crystal  space group  system  theory  remark  result
amorphous InGaZnO4 with 6.9 OH groups/nm²  -  Cl atom (in Cl4Ta; bonded to Ta, and to In of the surface) of reacted TaCl5 (split into Cl4Ta (on In and O) and Cl (on Ga)), coverage = 0.86/nm2  r²SCAN ΔSCF on r²SCAN+rVV10 geometries  not checked against measurements; one small patch, and a learned potential made the glass; the surface is metastable, as it has a lower form; other products may be lower  Cl 2p3/2 chemical shift referenced to gas-phase TaCl5, mean of 5 Cl bonded to Ta -2.57 eV; initial-state contribution to the Cl 2p3/2 core-level shift relative to Cl bonded to Ta in gaseous TaCl5, a mean over 5 such atoms -1.61 eV; final-state effect on the Cl 2p3/2 BE shift, referenced to Cl bonded to Ta in the gas-phase TaCl5 molecule (average of 5 such atoms) -0.96 eV
BaTiO3 (perovskite, 8 f.u.) with Zn-for-Ti substitution (×1) and O vacancy (×1)  -  lowest-energy ordering found, stress-free Cm structure, pseudocubic setting with a ≤ b ≤ c, clamped single-domain response at 0 K  GGA-PBEsol  the same calculation in r2SCAN+rVV10 missed its lab check; the cell is polar, so this may be a frozen ferroelectric's response  smallest principal value of the zero-frequency dielectric tensor 35.4; intermediate principal value of the static permittivity tensor 89.3; max. principal static k-value 111
clean (100) surface of TiN  -  surface Ti atom (bonded to 5 N, and to N of the adsorbate; level with the adsorbate-free surface's top heavy atom; one of 3 alike) beside intact adsorbed Hf(NEtMe)4, coverage = 0.56/nm2  RPBE ΔSCF on r²SCAN+rVV10 geometries  its lab check passed, but had no case like this; its calibration, in a metal, may not carry over  Ti 2p3/2 core-level binding energy (CLBE, Fermi-level reference, aligned to one measured peak) 454.88 eV
AlCl3 adsorbed at 2.5 acac nm⁻² precoverage on the Al-terminated RuAl(100) surface  -  1.61 nm² cell, acac: acetylacetonate  optB88-vdW//rev-vdW-DF2  the same calculation in rev-vdW-DF2 missed its lab check on clean surfaces  adsorption energy, with more negative values meaning stronger binding -2.90 eV
near-interface carbon interstitial in SiO2/4H-SiC(1-100)  -  defect bonded to 1 C and 3 Si at q = +2 and to 1 C and 2 Si at q = -2, located in amorphous SiO2 1.0 Å from interface 2  HSE  one site in one model; the defect moves or rebonds away from this site  total spin magnetic moment (q = 0) 0.00 Bohr magnetons; distance from the C atom to its nearest bonded neighbor, O, in the 0 charge state 1.218 Å; q_IAO(C), charge state 0 0.58 e
Si  P63/mmc  hexagonal-diamond structure, in shear on (10-10) along [-12-10], other stresses relaxed  r²SCAN  on a k-mesh that may miss the band edges  computed band-gap energy under 0% shear deformation 0.62 eV; computed band-gap energy under 1.4% shear deformation 0.45 eV; computed band-gap energy under 3.5% shear deformation 0.20 eV; computed band-gap energy under 7% shear deformation 0.00 eV; computed band-gap energy under 10.5% shear deformation 0.00 eV; computed band-gap energy under 14% shear deformation 0.00 eV
gallium arsenide (GaAs)  -  gallium-on-arsenic antisite defect adjacent to gallium-site copper, charge -2, atom: As with 1 Cu at 2.33 Å and 3 Ga at 2.43 to 2.45 Å, 2.3 Å from the defect  PBEsol ΔSCF on r²SCAN geometries  such values missed their lab check; one k-point can split like atoms by about 0.3 eV  change in arsenic 3d binding energy from its perfect-crystal value -0.72 eV
the first intermediate in the aqueous cleavage of the Ti-N bond of TiF3-NH2 (a cluster model of the oxidised surface of a nitride of Ti) by H2O2 (keeping its O-O bond)  -  3 further explicit waters, etchant at 1 mol/L, a path on which the metal first binds the new group; at this point: with the bond whole and a new group other than water on the metal  ωB97M-V/SMD//B3LYP-D4  -  bond order (Wiberg) of the Ti–N linkage to the departing fragment 0.35; net atomic charge of the titanium centre from intrinsic atomic orbitals 1.57 e; IAO atomic charge on the departing N atom -0.79 e
a-In2O3  -  reaction In-O + H2S → In-SH + H-O of one molecule with one In-O bond, 2.32 Å bond (low-product choice), In attacked with 5 O neighbours, leaving O with 4 In neighbours at 90°, 105° and 135° to the bond  PBE0-D3(BJ) on r²SCAN+rVV10 geometries  a learned potential made the glass; the molecule falls apart with no barrier  computed Γ-point band gap of the product supercell 2.52 eV
interstitial C atom in the vicinity of the a-Al2O3/a-InGaZn4O7 interface  -  1.3 Å into the amorphous Al2O3 from interface 2, bonded to 2 O + 1 Zn at charge +2, bonded to 1 Al + 1 In + 2 O at charge 0  HSE  one site in one model; one charge is only metastable; includes a wider rearrangement of the stack; not converged with the cell's size; this method missed its lab check  (+1/0) charge transition level above the VBM of amorphous InGaZn4O7 2.50 eV; trap depth below the conduction band of amorphous InGaZn4O7, +1/0 transition -0.03 eV; (+1/0) charge transition level above the VBM of amorphous Al2O3 2.53 eV; trap depth below the conduction band of amorphous Al2O3, +1/0 transition 2.91 eV
N vacancy near the interface of SiO2 on polar Al0.25Ga0.75N surfaces  -  3.9 Å into the Al0.25Ga0.75N from interface 1, the metal face, (0001), of Al0.25Ga0.75N against SiO2, at a site bonded to 2 Al + 2 Ga, Fermi level at the VBM of Al0.25Ga0.75N, against N2 molecules  HSE  one site in one model; not checked against measurements  defect formation energy E_f for q = -1 8.24 eV
V_N carrying 2 extra H atoms near the Si3N4 interface with the polar faces of GaN  -  depth 5.1 Å in a-Si3N4 from interface 1 with the Ga face (0001) of GaN  HSE  one site in one model; the passivant doesn't stay bonded at the defect  total spin magnetic moment (q = +3) 0.00 Bohr magnetons
aluminum nitride (AlN)  -  nitrogen-site vacancy adjacent to aluminum-site zinc, total magnetic moment 1 μB for q = +1 and 0 μB for q = 0  r²SCAN  such energies were too low in their lab check  photon energy of vertical emission on electron capture at charge +1, if radiative 2.82 eV; vertical photoionisation energy for electron release from charge state 0 4.90 eV; vertical optical transition energy for hole ionization at q = +1 2.08 eV
m-HfO2(001) on a-SiO2  -  O atom (bonded to 1 H at 0.98 Å, 1 Si at 1.67 Å and 1 Hf at 2.39 Å; bonded to the added H; 0.8 Å into the amorphous SiO2 from the interface) at interstitial H (charge +1; 1.7 Å into the amorphous SiO2 from the interface) in a stack  r²SCAN ΔSCF on HSE06 geometries  atoms' shifts narrowly missed their lab check; one small model of the interface; includes this model's interface dipole  EB(O 1s) − mean EB(O 1s, interior of defect-free monoclinic HfO2) 3.42 eV
one Ga atom on suspended single-layer 1H-WS2 with one O substituting for S on the upper side  -  adsorption site on approach from below  r²SCAN+rVV10  -  Bader charge of Ga 0.68 e; d_min(Ga–S) 2.65 Å; d_min(Ga–W) 3.45 Å
the reaction SiCl3I* → SiCl2I* + Cl* on Si/Ti-terminated C54-TiSi2(131) (axes a < b < c)  -  -  rev-vdW-DF2  this method missed its lab check; an adsorbate has partly split; it probably has a faster way to split; further bonds break past the saddle  activation energy from the adsorbed reactant 0.16 eV
pristine Rh(111)  -  band of the antisymmetric Rh-O stretch of O bonded to C and three Rh (mixed with the skeletal bend at Rh bonded to O and 9 Rh; the lower in wavenumber of 2 such; one mode per cell) at the reacting site before the step OMe* + H* → MeOH (earlier: MeOH dissociates at a bond to H), cell area 1.0 nm²  r²SCAN+rVV10  not checked against measurements  IR band intensity per simulation cell (electric field along the surface normal) 0.0 km/mol
ordered Ga0.25Al0.75P  P-43m  nickel in an interstitial position, alloy with an ordered atomic arrangement  HSE  -  shortest Ni–P bond length, q = +1 2.35 Å
La-doped polar orthorhombic Hf0.5Zr0.5O2 (Pca2₁) with La on 12.5% of cation sites and charge-compensating vacancies on 3.12% of O sites  -  (001) film with εxx = εyy = +2% in the film plane, one Hf14Zr14La4O62 SQS supercell, homogeneous reversal via space group Pbcm, O atoms traversing the cation planes  GGA-PBEsol  not checked against measurements; the polar phase is strongly distorted; includes an atom's hop to another site  energy offset of the reversed-polarization state from the starting state, without dopant migration 43.4 meV per formula unit; spontaneous polarization Ps (half the switched charge along c) 78.2 μC/cm2
*N2O → *N2 + *O on CH2CHCHCH2*-precovered Mo(110), 1.8 CH2CHCHCH2* nm⁻²  -  surface cell area 1.12 nm²  r²SCAN+rVV10//rev-vdW-DF2  the same calculation in rev-vdW-DF2 missed its lab check on clean surfaces' barriers; the layer rearranges into a higher form than its reference, and a lower one may exist; an adsorbed state may be short-lived; it may split as it lands; the layer has a lower arrangement that the search missed; no saddle, as the path falls straight to the products; the top lies below the separated reactants or products  barrier along the proposed path, relative to the adsorbed reactant -0.10 eV
N dangling bond (backed by two Si) near the interface of Si3N4 on Si(001)  -  1.6 Å into the amorphous Si3N4 from interface 2, total charge -1, reaction: N-H → bare N + H in a nearby bond  HSE  one path at one site in one model; the bonds that change differ from those named; not checked against measurements  energy of the transition state relative to the neutral passivated site alone and an electron at the conduction edge of Si 2.95 eV
Ni  Fm-3m  free-standing 1.4 nm thick (111) film, 7 atomic layers  r²SCAN on rescaled PBEsol geometries  not checked against measurements  energy per atom relative to the bulk crystal at 0 K 0.196 eV per atom; excess energy per unit nominal surface area at 0 K 2.09 J/m^2
Li on W's site in amorphous W39Si23N38  -  mean over sites  RPBE on r²SCAN geometries  not checked against measurements; a learned potential made the glass; some hops differ from the host atom's; sites were chosen for an easy hop of the host's atom  binding energy to a neighboring W vacancy (positive = attractive) -0.02 eV; vacancy-assisted diffusion activation energy measured from the W self-diffusion value (difference of migration barriers, less the binding to the vacancy) -1.20 eV
Pd diffusion along the Ir(111)/Ti-terminated TiN(111) coincidence interface  -  16:13 lattice match, 13.9° rotation, strains of 0.8% and 0.8% in TiN  RPBE  the same calculation in r2SCAN missed its lab check; an idealized interface; metastable, as the host can rebuild around the defect  Pd–V pair migration energy along [-101] (Ir sites) 2.29 eV; Pd–V pair migration energy along [1-21] (Ir sites) 2.29 eV